Computed values

[r²SCAN] WCrRuPt (Pmmm): colour CIELAB (L*) = 83, colour CIELAB (a*) = 1, colour CIELAB (b*) = 2, colour CIELAB (C*) = 3
[r²SCAN] Sr3CaMg2 (No. 123): colour CIELAB (L*) = 76, colour CIELAB (a*) = 4, colour CIELAB (b*) = -6, colour CIELAB (C*) = 7
[r²SCAN] La6CoIn2 (No. 12): colour CIELAB (L*) = 79, colour CIELAB (a*) = -1, colour CIELAB (b*) = 4, colour CIELAB (C*) = 4
[r²SCAN] Ti2AuN (No. 63): colour CIELAB (L*) = 78, colour CIELAB (a*) = -2, colour CIELAB (b*) = 2, colour CIELAB (C*) = 3
[r²SCAN] HoGa3 (No. 194): colour CIELAB (L*) = 86, colour CIELAB (a*) = 1, colour CIELAB (b*) = -1, colour CIELAB (C*) = 1
[r²SCAN] Pd15AuSn4 (No. 123): colour CIELAB (L*) = 84, colour CIELAB (a*) = -2, colour CIELAB (b*) = 4, colour CIELAB (C*) = 4
[r²SCAN] Au4GaGe (No. 10): colour CIELAB (L*) = 88, colour CIELAB (a*) = 0.00, colour CIELAB (b*) = 3, colour CIELAB (C*) = 3
[r²SCAN] Sc4RhZn (No. 216): colour CIELAB (L*) = 82, colour CIELAB (a*) = -7, colour CIELAB (b*) = 10, colour CIELAB (C*) = 12
[r²SCAN] WPd2 (Immm): colour CIELAB (L*) = 80, colour CIELAB (a*) = 2, colour CIELAB (b*) = 1, colour CIELAB (C*) = 2
[r²SCAN] ZrIrPtCu (Pmmm): colour CIELAB (L*) = 82, colour CIELAB (a*) = 0.00, colour CIELAB (b*) = -1, colour CIELAB (C*) = 1
[r²SCAN] LaPd2Ga5 (No. 71): colour CIELAB (L*) = 82, colour CIELAB (a*) = -2, colour CIELAB (b*) = 2, colour CIELAB (C*) = 3
[r²SCAN] Pd4Ag (No. 71): colour CIELAB (L*) = 85, colour CIELAB (a*) = 1, colour CIELAB (b*) = 3, colour CIELAB (C*) = 3
[r²SCAN] Mg4Pd2CuAg (R-3m): colour CIELAB (L*) = 84, colour CIELAB (a*) = 15, colour CIELAB (b*) = 1, colour CIELAB (C*) = 15
[r²SCAN] Ti8MoSi2 (No. 12): colour CIELAB (L*) = 78, colour CIELAB (a*) = 1, colour CIELAB (b*) = 2, colour CIELAB (C*) = 2
[r²SCAN] MnFeZnN (No. 160): colour CIELAB (L*) = 76, colour CIELAB (a*) = 1, colour CIELAB (b*) = 3, colour CIELAB (C*) = 4
[r²SCAN] Zr3NiPdAuAl3 (No. 174): colour CIELAB (L*) = 78, colour CIELAB (a*) = -1, colour CIELAB (b*) = 2, colour CIELAB (C*) = 3
[r2SCAN+rVV10] Sr2Pd2Sb (C2/c): colour CIELAB (L*) = 72, colour CIELAB (a*) = 0.00, colour CIELAB (b*) = 1, colour CIELAB (C*) = 1
[r²SCAN] Y2CrGaC (No. 123): colour CIELAB (L*) = 75, colour CIELAB (a*) = -1, colour CIELAB (b*) = 2, colour CIELAB (C*) = 2
[r²SCAN] La3Rh4Ge4 (Immm): colour CIELAB (L*) = 72, colour CIELAB (a*) = 2, colour CIELAB (b*) = -3, colour CIELAB (C*) = 3
[r²SCAN] BaIrSi2 (No. 166): colour CIELAB (L*) = 70, colour CIELAB (a*) = -1, colour CIELAB (b*) = 16, colour CIELAB (C*) = 16
[r²SCAN] Zr6ON (No. 163): colour CIELAB (L*) = 77, colour CIELAB (a*) = 0.00, colour CIELAB (b*) = 1, colour CIELAB (C*) = 1
[r²SCAN] Mg2Ag5Ga (No. 55): colour CIELAB (L*) = 91, colour CIELAB (a*) = -3, colour CIELAB (b*) = 4, colour CIELAB (C*) = 5
[r²SCAN] Zr3C2N (No. 139): colour CIELAB (L*) = 63, colour CIELAB (a*) = 0.00, colour CIELAB (b*) = -5, colour CIELAB (C*) = 5
[r²SCAN] SrAg3In3 (Pmmn): colour CIELAB (L*) = 84, colour CIELAB (a*) = 3, colour CIELAB (b*) = 0.00, colour CIELAB (C*) = 3